Calculated properties

AlFe6V5 (Immm) | DFT (r2SCAN) | mean Bader charge (V): 0.84 e | mean Bader charge (Fe): -0.91 e | mean Bader charge (Al): 1.28 e
AgCrF4 (P2_1/c) | r2SCAN+U | mean electron mass: 2.50 electron masses
Zn7In6 (R-3m) | DFT (r2SCAN) | energy of formation: 0.1 eV per atom
CeOs2Si2 (I4/mmm) | DFT (r2SCAN) | states at Fermi level with spin-orbit coupling: 0.86 per eV per atom